Simulation summary

near-interfacial V_O in an amorphous La2O3/SiO2 bilayer, both layers amorphous, layer: amorphous SiO2, distance from interface 2: 5.8 Å, bonded atoms: 2 Si | HISS (remark: one site in one model; includes a wider rearrangement of the stack; not converged with the cell's size; an unsure charge correction; the same calculation in HSE06 missed its lab check) | effective correlation energy U (charge +1) -3.26 eV
N substituting for O near the a-HfO2/a-InGa3Zn2O8 interface, 1.9 Å deep in the a-HfO2 layer measured from interface 1, bonded to 3 Hf and 1 Zn | DFT (r2SCAN) (remark: one site in one model; includes a wider rearrangement of the stack; not converged with the cell's size; the same calculation in HSE06 missed its lab check) | effective correlation energy U (charge +4) 1.10 eV | effective correlation energy U (charge +3) 0.14 eV | effective correlation energy U (charge +2) -0.99 eV
N-vacancy defect near the interface between Si3N4 and GaN(1-100), in GaN, 6.3 Å from interface 2, bonded to 4 Ga atoms | hybrid DFT (HSE06) (remark: one site in one model; this method missed its lab check) | effective correlation energy U (charge 0) 0.09 eV
Al vacancy near the interface of SiO2 on the polar faces of Al0.25Ga0.75N, 5.8 Å deep in Al0.25Ga0.75N, measured from interface 1 (metal-polar (0001) face of Al0.25Ga0.75N against SiO2), 4 N neighbours | DFT (r2SCAN) (remark: one site in one model; not converged with the cell's size; the same calculation in HSE06 missed its lab check) | effective correlation energy U (charge -1) 0.32 eV